Calculated properties

| Compound | Symmetry | Method | Remark | E$_{mix}$ (ref. InAlN$_{2}$ and ScAlN$_{2}$, both P3m1) [meV per atom] |
|---|---|---|---|---|
| ScIn$_{2}$Al$_{3}$N$_{6}$ (scandium indium aluminum nitride) | P31m | BLYP | doubtful: it includes the strain energy of another functional's geometry | -2.762 |